Calculated properties

silanol-terminated SiO<sub>2</sub>(101) in the α-cristobalite structure, α<sub>OH</sub> = 4.9 OH/nm² (single silanols only), reaction O-Mo(NtBu)2(NMe2)* + NH3 → O-Mo(NtBu)2(NH2)* + HNMe2 (co-reactant's ligand exchange; following O-H* + Mo(NtBu)2(NMe2)2 → O-Mo(NtBu)2(NMe2)* + HNMe2; the grafted Mo is bonded to one O of the surface), A = 1.63 nm² per surface cell / r2SCAN+rVV10 / ZPE shift of the forward reaction barrier, from the adsorbed state: -0.12 eV / zero-point vibrational energy (ZPVE) correction to the TS energy, relative to the separated reactants: -0.01 eV / ZPE correction to the adsorption energy of the unreacted adsorbed state: 0.10 eV / change in the reaction energy on including ZPE, for separated reactants going to separated products: 0.04 eV
Si(100)-(2×1), with one H on each dimer atom, etch step (*Si)2(*SiH)SiF + HF(g) → (*Si)2SiF2 + *SiH2 (HF breaking the Si-Si dimer bond), 1.18 nm² cell / r2SCAN+rVV10 / difference in zero-point energy between the transition state and the adsorbed state (TS minus adsorbed): -0.10 eV / ZPE correction to E<sub>TS</sub> (referenced to separated reactants): -0.03 eV / ZPE correction to the adsorption energy before reaction: 0.07 eV / ΔE<sub>ZPE</sub> for the reaction, from isolated reactants to product: 0.03 eV